Calculated properties

Within DFT-HSE06, a neutral Ta-site vacancy (V_Ta) (site 2 of 2) in Nb2Ta4HfC7 (C2/m, monoclinic) (28-atom cell, chemical potentials of the pure elements) (remark: doubtful: it includes the strain energy of another functional's geometry) is found to have a formation energy of 5.02 eV.
Within DFT (LDA), a neutral As interstitial in B6P3AsSb2 (Cm) (36-atom cell) is found to have a computed gap between filled and empty levels of 0.000 eV.
The (110) surface of MgHfZrAg (P4mm) (11.1 Å film) was studied in DFT-HSE06, where its density of states within about 0.2 eV of the Fermi level equals 0.670 states/eV per atom.
Within optB88-vdW, Zn substituting for Pt (site 1 of 4) in Mg2ZrPt9 (P4/mmm) (1 in 18) is found to have a density of states within about 0.4 eV of the Fermi level of 0.613 states/eV per atom.
Within rev-vdW-DF2, Li substituting for Ta (6-fold site) in TaN (P-62m) (1 in 18) is found to have a density of states within about 0.4 eV of the Fermi level of 0.171 states/eV per atom.
Within MACE-MPA-0 (machine-learned potential), GaNa3I4 (I4/mmm, tetragonal) is found to have an elastic constant C44 of 5.74 GPa, a Poisson's ratio (Hill average) of 0.299, a longitudinal speed of sound in a polycrystal of 2.663 km/s, a transverse speed of sound in a polycrystal of 1.427 km/s and an elastic Debye temperature of 144.1 K.
A neutral Ag-site vacancy (V_Ag) in AgRh2Sc3 (P4/mmm, tetragonal) (periodic cell with 24 atoms) was studied in DFT-r2SCAN, where its density of states within about 0.4 eV of the Fermi level equals 0.621 states/eV per atom.
the Ni2Pt2Fe(11-20) surface (R3m, rhombohedral) (8.0 Å thick layer) was studied in r2SCAN+rVV10, where its net magnetic moment equals 1.11 μB/atom.
Within optPBE-vdW, a neutral Cu interstitial in K2CuPbN6O12 (Fmmm) (44-atom cell) is found to have a density of states within about 0.4 eV of the Fermi level of 0.144 states/eV per atom, a spin polarisation near the Fermi level of -20.47 %, a net spin moment of the cell of 0.927 μB and a largest spin moment on one atom of 0.203 μB.
Within DFT-r2SCAN, LaIrGe2Si (I4mm) is found to have a density of states within about 0.4 eV of the Fermi level of 0.302 states/eV per atom.
the RhIr2Fe(100) surface (I4/mmm, tetragonal) (5.7 Å thick layer) was studied in PET-OMat-S (machine-learned potential), where its surface energy equals 2.70 J/m2.
A (100) thin film of Al4CuRu (≈12 Å thick, Al → In substitution at the outermost Al sites) was studied in DFT-PBEsol, where its mean distance to the nearest neighbour equals 2.524 Å, its height between the outermost atoms equals 11.25 Å and its distance from a replaced site to the nearest atom of the rest of the film equals 2.661 Å.
Within HISS, the Al5Ni2Nb(100) surface (I4/mmm, tetragonal) (3.9 Å thick layer) is found to have a density of states within about 0.2 eV of the Fermi level of 0.307 states/eV per atom.
Within GFN1-xTB (tight binding), SiGe4C3 (I-42m, tetragonal) is found to have a computed band gap of 0.63 eV.
Within HSE12s, the AlCu3Nb2(10-10) surface (P63/mmc, hexagonal) (4.3 Å thick layer) (remark: doubtful) is found to have a density of states within about 0.2 eV of the Fermi level of 0.293 states/eV per atom.
TiMgO3 (P-1, triclinic) was studied in DFT-PBEsol, where its computed smallest direct gap equals 3.581 eV. In the lab, TiMgO3 (R-3) shows a band gap of 3.7 eV (298 K).